Calculated properties

PBEsol + dilute-defect thermodynamics with r²SCAN vibrations predicts that interstitial Al in PdAl [P213] (in an open site, not as a dumbbell, lowest such form found) (remark: not checked against measurements) has a lg c$_d$ at thermal equilibrium, 400 °C, stoichiometric material, c$_d$ per lattice site of -25.1, a log₁₀ of the thermal-equilibrium defect concentration per lattice site at 400 °C for an 0.2 at.% Al excess of -20.9 and a log₁₀ of the thermal-equilibrium defect concentration per lattice site at 400 °C for an 0.2 at.% Pd excess of -29.3.
r²SCAN + dilute-defect thermodynamics with r²SCAN vibrations predicts that Ca on Al's site in Al2Ca [Fd-3m] (remark: not checked against measurements) has a lg c$_d$ at thermal equilibrium, 400 °C, stoichiometric material, c$_d$ per lattice site of -12.4, a log₁₀ of the thermal-equilibrium defect concentration per lattice site at 400 °C for an 0.2 at.% Al excess of -19.1 and a log₁₀ of the thermal-equilibrium defect concentration per lattice site at 400 °C for an 0.2 at.% Ca excess of -2.7.
r²SCAN + dilute-defect thermodynamics with r²SCAN vibrations gives Al on Cu's site paired with interstitial Cu in Cu3Al [Pmmn] (lowest such form found, with the a axis shorter than b) (remark: not checked against measurements) a lg c$_d$ at thermal equilibrium, 400 °C, stoichiometric material, c$_d$ per lattice site of -21.6, a log₁₀ of the thermal-equilibrium defect concentration per lattice site at 400 °C for an 0.2 at.% Al excess of -21.3 and a log₁₀ of the thermal-equilibrium defect concentration per lattice site at 400 °C for an 0.2 at.% Cu excess of -21.9.
r²SCAN + dilute-defect thermodynamics with r²SCAN vibrations predicts that an Al-on-Ti antisite defect (Al$_{\mathrm{Ti}}$) in Al$_2$Ti [Cmmm] (with b the longer of the a and b axes) (remark: not checked against measurements; uses lower magnetic states in which it wasn't relaxed) has a lg c$_d$ at thermal equilibrium, 400 °C, stoichiometric material, c$_d$ per lattice site of -8.5, a log₁₀ of the thermal-equilibrium defect concentration per lattice site at 400 °C for an 0.2 at.% Al excess of -2.7 and a log₁₀ of the thermal-equilibrium defect concentration per lattice site at 400 °C for an 0.2 at.% Ti excess of -14.3.
RPBE + dilute-defect thermodynamics with r²SCAN vibrations gives an Al-on-Pt antisite defect (Al$_{\mathrm{Pt}}$) in Pt$_2$Al$_3$ [P$\bar{3}$m1] (remark: not checked against measurements) a lg c$_d$ at thermal equilibrium, 400 °C, stoichiometric material, c$_d$ per lattice site of -11.8, a log₁₀ of the thermal-equilibrium defect concentration per lattice site at 400 °C for an 0.2 at.% Al excess of -2.7 and a log₁₀ of the thermal-equilibrium defect concentration per lattice site at 400 °C for an 0.2 at.% Pt excess of -24.0.